DFT results

With PET-OMat-S (machine-learned potential), we obtain for Ta7Ni (Im-3m) an atomic volume of 17.3 Å3/atom.